CsRbNa₂Se₂ (space group P4mm) by r2SCAN => hole effective mass (harmonic mean over directions) 1.190 m₀
Rb₂AlGaSiGe (space group Cm) by r2SCAN-L => hole effective mass (harmonic mean over directions) 0.124 m₀